Computed values

Formula, Symmetry, Case, Theory, Quadrupole coupling eQVzz/h of ⁷Li [MHz], Net spin on the atom (in its Voronoi cell) [electrons]
wurtzite GaN, "P6₃mc, #186", "Li_Ga-S_N associate, charge +1, spin 1, about Cs symmetry, nucleus: Li with 3 N at 1.88 to 2.13 Å, 1 S at 2.29 Å and 1 Ga at 2.69 Å, part of the defect, 2.12 Å from the atom with the most spin", DD-PBE0 on HSE06 geometries, 0.30, 0.062